Task: estimate the PET-OMAD-S (machine-learned potential) result for beta-Pd$_{3}$Mg [Pm$\bar{3}$m] (remark: without LO-TO splitting).
Answer: highest Γ-point phonon frequency 261 cm⁻¹

Q: What does r2SCAN give for tetragonal CuO [P4$_{2}$/mmc] (with the lattice vectors of AgO)?
A: The DOS within ~0.2 eV of E$_{F}$ is 0.624 states/eV per atom, the average Fermi velocity is 2.720 10⁵ m/s, the C$_{11}$ is 52.64 GPa, the C$_{12}$ is 22.92 GPa, the C$_{13}$ is -8.73 GPa and the C$_{33}$ is 141.1 GPa.